LAK gives PbCd2Te3 (P3m1) an electron effective mass of 0.21 m_e.
DFT (PBEsol) predicts that Mg3CuO4 (Pm-3m) has a density of states within about 0.2 eV of the Fermi level of 0.165 states/eV per atom, a shear modulus (Hill average) of 106.7 GPa, a Young's modulus (Hill average) of 265.0 GPa, an elastic constant C11 of 291.1 GPa, an elastic constant C12 of 111.0 GPa and an elastic constant C44 of 119.5 GPa.
PW91 gives CoAg (Cmmm) a density of states within about 0.2 eV of the Fermi level of 0.974 states/eV per atom, a spin polarisation near the Fermi level of -68.98 % and a largest spin moment on one atom of 1.733 μB.
DFT (PBE) gives MgB2TiO6 (R-3) (-1.6% biaxial strain parallel to (11-20)) an energy relative to the unstrained cell of 4.919 meV/atom and a mean in-plane stress, positive in tension of -4.996 GPa.
DFT (PBE) predicts that Sb2RuAlO6 (C2/m) has a magnetic moment of 0.05 μB/atom.
DFT (PBE) predicts that HgZn3SeSTe2 (Cm) has a computed smallest direct gap of 0.337 eV.
SCAN predicts that CuInCl4 (Cmmm) (P = 6 GPa) has a volume of 20.4 Å³/atom.
DFT (PBEsol) gives LaRu3Si2 (P6/mmm) (initial space group P63/mcm) a formation energy of -0.63 eV/atom.
HSE06@PBE gives ordered Sn0.25Si0.75O2 (C2/m) a computed band gap of 5.02 eV.
PBE+D3(BJ) gives Sn2GeSi (P-4m2) (-1% biaxial strain in the (001) plane) (remark: without LO-TO splitting) a highest zone-center phonon of 329 cm-1.
PBE+D3(BJ) predicts that Mo2PS2 (R-3m) (P = 6 GPa) has a lattice constant a of 3.079 Å, a lattice constant c of 26.99 Å, a density of 6.450 g/cm³, a mean distance to the nearest neighbour of 2.379 Å, a shortest distance from S to its first shell of neighbours of 2.340 Å and a longest distance from S to its first shell of neighbours of 2.340 Å.
PET-OMat-S (machine-learned potential) gives ZnHfF6 (Fm-3m) (-1.2% biaxial strain in the (110) plane) a volume of 16.5 Å³/atom.